DFT results

Q: What does r2SCAN with hybrid band edges give for the a-Al0.9Zn0.1O1.24N0.14/4H-SiC interface (remark: a learned potential made the glass)?
A: The hole injection barrier is 2.136 eV.